Simulation summary

When triclinic In<sub>3</sub>CdAsSe<sub>4</sub> in P1, no. 1 is calculated with r2SCAN+rVV10, the modulus of elasticity in shear is 17 GPa and the Young's modulus (Y) is 44 GPa. We ran DFT-PBEsol on tetragonal hafnium zirconium molybdenum oxide Hf<sub>2</sub>ZrMoO in P4/mmm, no. 123 and found that its modulus of elasticity in shear is 74 GPa and its Young's modulus (Y) is 196 GPa. We ran DFT (r2SCAN) on cubic intermetallic YMgAu<sub>2</sub> in Fm-3m, no. 225 and found that its modulus of elasticity in shear is 21 GPa and its Young's modulus (Y) is 58 GPa. When hexagonal lanthanum zinc silicide LaZnSi in P-6m2, no. 187 is calculated with DFT (r2SCAN), the modulus of elasticity in shear is 63 GPa and the Young's modulus (Y) is 149 GPa. When monoclinic VO<sub>5</sub>P in C2, no. 5 is calculated with DFT (r2SCAN), the modulus of elasticity in shear is 46 GPa and the Young's modulus (Y) is 103 GPa. When rhombohedral barium cerium oxide BaCeO<sub>3</sub> in R-3, no. 148 is calculated with DFT (r2SCAN), the modulus of elasticity in shear is 31 GPa and the Young's modulus (Y) is 84 GPa. We ran r2SCAN+rVV10 on Li2GeSe3 in Imm2 and found that its modulus of elasticity in shear is 10 GPa and its Young's modulus (Y) is 27 GPa. When cubic calcium molybdenum oxide CaMo<sub>2</sub>O<sub>4</sub> in Fd-3m, no. 227 is calculated with r2SCAN+U, the modulus of elasticity in shear is 25 GPa and the Young's modulus (Y) is 72 GPa. We ran r2SCAN+rVV10 on GaAl4As5 in I-4 and found that its modulus of elasticity in shear is 45 GPa and its Young's modulus (Y) is 113 GPa. We ran r2SCAN+rVV10 on tetragonal cadmium indium tin phosphide CdIn<sub>2</sub>SnP<sub>4</sub> in I-4, no. 82 and found that its modulus of elasticity in shear is 32 GPa and its Young's modulus (Y) is 84 GPa. We ran r2SCAN+rVV10 on triclinic Ga<sub>2</sub>O<sub>2</sub>NCl<sub>5</sub> in P-1, no. 2 and found that its modulus of elasticity in shear is 4 GPa and its Young's modulus (Y) is 11 GPa. When monoclinic copper nickel oxide Cu<sub>2</sub>NiO<sub>2</sub> in C2/c, no. 15 is calculated with r2SCAN+U, the modulus of elasticity in shear is 23 GPa and the Young's modulus (Y) is 64 GPa.